tetragonal BLa2Mg2Rh4 (space group I4/mmm, No. 139) by DFT-r2SCAN -> states at the Fermi level per eV per atom of its element (La 5d) 0.39, states at the Fermi level per eV per atom of its element (La 4f) 0.056, states at the Fermi level per eV per atom of its element (Rh 4d) 0.42, states at the Fermi level per eV per atom of its element (B 2p) 0.77